a-In–Ga–Zn–O with cation ratio In:Ga:Zn = 1:3:6, Zn atom (neighbours O at 1.99, 2.04 and 2.06 Å; H at 1.71 Å; nearest metal Ga at 3.13 Å; 1.71 Å from the defect) at an O vacancy holding one H (charge 0; as H on metal; the missing O was bonded to 4 Zn; nearest metals Zn at 2.0 Å, Zn at 2.0 Å, Zn at 2.0 Å, Zn at 2.2 Å and Zn at 3.2 Å); HSE06 on r2SCAN geometries (remark: not checked against measurements; a learned potential made the glass; it may ionize in a larger cell; the isotropic part lacks core polarization; this form is never the stable one in HSE06); isotropic value of the ⁶⁷Zn hyperfine A tensor: -16.2 MHz; ⁶⁷Zn HFC tensor principal value of least magnitude: -13.8 MHz; principal ⁶⁷Zn hyperfine coupling constant of intermediate magnitude: -16.4 MHz; largest-magnitude principal value of the ⁶⁷Zn hyperfine tensor: -18.4 MHz
HZO (HfZrO4) (space group Cmmm), arsenic substituting for zirconium (As_Zr), chemical potentials referenced to the elemental phases; rev-vdW-DF2 with HSE06 band edges (remark: not checked against measurements); E_form (E_F at midgap): 7.46 eV; ground-state defect charge for E_F − E_V = E_g/2: -1 e
Zn/Zr co-substituted wurtzite GaN with cation-site fractions of 16.7% Zn and 16.7% Zr, (0001) film, equibiaxial strain -2%, one SQS realization (Ga32Zn8Zr8N48), single polarization domain; r²SCAN (remark: not checked against measurements); e33: 1.09 C/m²; e31: -0.65 C/m²; e15: -0.39 C/m²; clamped-film piezoelectric coefficient e31,f: -1.07 C/m²
clean (2×4)-reconstructed (001) surface of InP with mixed dimers, reaction Si2H6(g) → SiH3* + SiH3* (dissociative adsorption; SiH3 goes to the P atom and SiH3 to the In atom) at the two atoms of one dimer (bare In and bare P), 2.77 nm² surface cell; rev-vdW-DF2//r2SCAN+rVV10 (remark: r2SCAN+rVV10 missed its lab check on barriers); activation barrier relative to the adsorbed state: 0.96 eV; TS energy vs. separated reactants: 0.69 eV; barrier for the reverse reaction: 0.68 eV; overall energy barrier (largest rise from any state to a later one): 0.96 eV
sinoite (disilicon dinitride oxide), hydrogen interstitial (H_i), total magnetization (μB): 1 for q = 0, 0 for q = -1; HISS (remark: one charge is never the lowest (negative U); such values missed their lab check); vertical luminescence energy for conduction-band electron capture, initial defect charge 0: 1.22 eV; vertical defect-to-conduction-band transition energy, initial charge -1: 6.26 eV; classical (Franck-Condon) emission energy for radiative hole capture at charge -1: 1.17 eV; vertical optical ionization energy, hole to the valence band, initial charge state 0: 6.21 eV
amorphous GaF3, reaction Ga(CH3)2* + F* → Ga vacancy + GaF(CH3)2(g) at a top Ga atom (originally bonded to 5 F), 1.39 nm² cell; ωB97M-V//r2SCAN+rVV10 (remark: not checked against measurements; a state may be metastable; one site of one small amorphous model); etch product desorption energy: 2.20 eV
amorphous ZrO2 between TiN(001) electrodes with 5.2 more O per nm², interstitial O (1.7 Å into the amorphous ZrO2 from the electrode's outer plane; nearest its centre are O at 0.0 Å, Ti at 1.9 Å and Zr at 2.0 Å) in a stack; PBEsol on r2SCAN geometries (remark: atoms' shifts narrowly missed their lab check; one small model of the interface; includes a wider rearrangement of the stack; atoms move off their sites); N 1s ΔBE due to the defect (initial state, single atom, r = 2.5 Å from the defect centre): -0.20 eV; O 1s ΔBE due to the defect (initial state, single atom, r = 2.7 Å from the defect centre): -0.14 eV; O 1s ΔBE due to the defect (initial state, single atom, r = 2.8 Å from the defect centre): -0.05 eV; O 1s ΔBE due to the defect (initial state, single atom, r = 3.2 Å from the defect centre): -0.12 eV; O 1s ΔBE due to the defect (initial state, single atom, r = 3.4 Å from the defect centre): -0.07 eV; Ti 2p ΔBE due to the defect (initial state, single atom, r = 3.5 Å from the defect centre): -0.10 eV
rutile (titania), boron interstitial (B_i), chemical potentials referenced to the elemental phases; HSE06 (remark: a lower state may be missing; not checked against measurements); E_form (E_F at midgap): -5.25 eV; ground-state defect charge for E_F − E_V = E_g/2: 3 e; formation energy (charge +3, Fermi level at VBM): -10.36 eV; formation energy (charge +2, Fermi level at VBM): -7.18 eV
aluminum nitride (AlN) (space group P63mc), ordered alloy with Ge substituting for 1 of 8 Al atoms, wurtzite phase, neutral Al7GeN8 cell with P3m1 symmetry, under uniaxial tensile stress in the [0001] direction; PBEsol (remark: not checked against measurements; earlier instabilities weren't tested); ideal tensile strength (ITS, first local maximum in true stress): 30.7 GPa; critical engineering strain ε_c at peak tensile stress: 14.6 %; Δσ_ideal/σ_ideal(pure host): -25.2 %
ZrO2:Ti (Pca2₁, Ti on 6.25% of cation sites), epitaxially strained to the (111) plane of the polar phase at +2% biaxial strain, in its own lowest-energy orientation, single Zr30Ti2O64 SQS; HSE06 on r2SCAN+rVV10 geometries (remark: not checked against measurements); energy relative to the polar orthorhombic Pca2_1 film: 0.0 meV per formula unit
isolated Au atom on a suspended pristine 1H-MoSe2 monolayer; HSE06+rVV10 on r2SCAN+rVV10 geometries (remark: not checked against measurements); E_b for penetration through the sheet, from the landing site: 3.40 eV
bare GaAs(001)-β2(2×4), reaction GaCl3(g) → GaCl2* + Cl* (dissociative adsorption; GaCl2 goes to the Ga atom and Cl to the As atom) at a threefold atom at the trench's edge and the dimer atom that it bears (bare Ga and bare As), 2.55 nm² surface cell; r2SCAN+rVV10; TS distance between the two Ga atoms that become bonded: 2.98 Å; transition-state interatomic distance of the Cl–As bond made in the reaction: 2.34 Å; d(Ga–Cl) at the TS (bond cleaved): 2.75 Å; minimum possible magnitude of the imaginary frequency at the saddle point: 84 cm^-1
surface step SiH3OC(CH3)(CHC(CH3)(O))* → SiH2OC(CH3)(CHC(CH3)(O))* + H* on the Co/Si-terminated CoSi2(110) surface; RPBE//rev-vdW-DF2 (remark: a lower, chelated state may have been missed; it probably has a faster way to split); activation energy from the adsorbed reactant: 0.39 eV
CH2C(O)CHCC adsorbed on Sc/Si-terminated ScSi(010) (axes c < a < b); rev-vdW-DF2; shortest adsorbate-to-substrate C–Si bond distance: 1.95 Å; shortest adsorbate-to-substrate C–Sc bond distance: 2.23 Å; shortest adsorbate-to-substrate O–Sc bond distance: 2.23 Å; longest C-C bond length in the adsorbate: 1.44 Å; d_max(C-H) within the adsorbate: 1.11 Å; C–O bond distance in the adsorbate: 1.35 Å
a-In–Ga–Zn–O with cation ratio In:Ga:Zn = 1:2:1, O atom (of a hydroxyl; neighbours Ga at 2.03 Å (which has 5 O), Ga at 2.05 Å (5 O), Zn at 2.22 Å (5 O); H at 0.981 Å; 0.98 Å from the defect) at interstitial H (charge +1; as a hydroxyl; nearest metals Ga at 2.4 Å, Ga at 2.4 Å, Zn at 2.4 Å, Ga at 2.7 Å and Zn at 2.9 Å), 1 eV broadening, energies calibrated against the measured ZnO peak; r2SCAN with half a core hole (remark: not checked against measurements; a learned potential made the glass); oxygen K-edge photoabsorption cross section at peak 1 of 3: 0.69 Mb; oxygen K-edge photoabsorption cross section at peak 2 of 3: 1.16 Mb; σ_peak (O K-edge XAS, peak 3 of 3): 1.33 Mb
thermal ALD of NiSi on Ni/Si-terminated NiSi(111) from Ni(dmap)2, then Si2H6, doses: 10 Pa for 2 s then 100 Pa for 10 s, with 5 s purges, dmap: 1-dimethylamino-2-propoxide; a mean-field microkinetic model on RPBE//rev-vdW-DF2 (worse than guessing on published processes) (remark: this model missed its lab check; the precursor already loosens a ligand as it lands; the model has no sink for the precursor's carbon, so any that stays limits growth; saturation is unsure, as dense layers rebuild the surface; no growth of NiSi, with solid SiO2 favoured; that may be false, as this functional puts deposition too far uphill; not yet steady); net number of Ni atoms deposited per unit area per cycle at 200 °C: 0.018 atoms/nm²; net number of Si atoms deposited per unit area per cycle at 200 °C: 0.020 atoms/nm²; net number of Ni atoms deposited per unit area per cycle at 300 °C: 0.00 atoms/nm²; net number of Si atoms deposited per unit area per cycle at 300 °C: 0.055 atoms/nm²; net number of Ni atoms deposited per unit area per cycle at 400 °C: 0.012 atoms/nm²; net number of Si atoms deposited per unit area per cycle at 400 °C: 0.025 atoms/nm²
gas-phase reaction between MoO2I2 and NH3 yielding the addition product MoO(NH2)(OH)I2; PW6B95-D3(BJ)//ωB97X-D3(BJ) (remark: not checked against measurements); H(TS) − H(separated reactants) at 298 K on the singlet (S = 0) surface: 95.0 kJ mol⁻¹
nitrogen substituting for oxygen in amorphous indium gallium zinc oxide (In:Ga:Zn = 4:2:3), 4-fold O site, pre-defect distances 1.89/1.92 Å to Ga and 2.29/2.30 Å to In; HISS (remark: a learned potential made the glass; not checked against measurements, and a related check on crystals missed; a single hole may be bound too weakly; one site in one model); effective correlation energy U_eff: -0.21 eV
amorphous InGaZnO4, Ga atom (bonded to 5 O; to 4 O without the defect; 3.93 Å from the defect) at interstitial H (charge -1; as a hydroxyl; nearest metals Zn at 2.2 Å, Ga at 2.4 Å, Ga at 2.6 Å, In at 2.7 Å and Ga at 3.1 Å); r²SCAN (remark: not checked against measurements; a learned potential made the glass; the structure isn't a minimum in HSE06; metals trap two of the electrons, and in HSE06 such forms are almost never as stable as charge +1; includes a lasting rearrangement of the glass; without the cell's charged background, about 0.2 eV higher per unit of positive charge; with the core hole its sign may differ); initial-state gallium 1s core-electron binding energy minus its mean value in the film without defects: 0.17 eV; initial-state gallium 1s core-electron binding energy minus that of the same atom without the defect: -0.21 eV
pair of neutral Rb and Zr atoms in vacuum, lowest-energy electronic state found; scalar-relativistic r2SCAN; relative energy E_rel of the second-lowest vs. the lowest electronic configuration found at 0.6 Å: 0.30 eV; relative energy E_rel of the second-lowest vs. the lowest electronic configuration found at 0.7 Å: 0.18 eV; relative energy E_rel of the second-lowest vs. the lowest electronic configuration found at 0.8 Å: 0.60 eV; relative energy E_rel of the second-lowest vs. the lowest electronic configuration found at 0.9 Å: 0.69 eV; relative energy E_rel of the second-lowest vs. the lowest electronic configuration found at 1 Å: 0.12 eV; relative energy E_rel of the second-lowest vs. the lowest electronic configuration found at 1.1 Å: 0.44 eV
boron arsenide (BAs) (space group F-43m), perfect 0° (screw) dislocation, Burgers vector 1/2⟨110⟩, line along ⟨110⟩, core structure: shuffle set, in the middle of a six-membered ring, dipole array with cores 17 Å apart; dielectric-dependent r2SCAN hybrid on r2SCAN geometries (remark: not checked against measurements); line energy of the dislocation, sum of core energy and elastic strain energy: 1.792 eV/Å
H2O* + Cl* → HCl* + OH* on Al3Sc(111) (Al/Sc termination); r2SCAN+rVV10//rev-vdW-DF2 (remark: not checked against measurements); ΔE_r (each adsorbed species calculated separately): 0.63 eV
Σ5 (001) twist grain boundary in rock-salt HfN; RPBE (remark: not checked against measurements; the cut leaves faces that lie above the crystal's plain ones); separation energy: 1.03 J m⁻²
one germanium atom incorporated on the tantalum sublattice of TaSi2 at 1.2 Å below the silicon-terminated (10-12) face, off-site relaxation of Ge; BEEF-vdW on rescaled rev-vdW-DF2 geometries (remark: the same calculation in rev-vdW-DF2 missed its lab check on pure metals); substitution energy of Ge for Ta relative to bulk Ge and bulk Ta: 1.99 eV; segregation energy relative to the equivalent site 4.2 Å below the surface (negative if this site is favored): -2.50 eV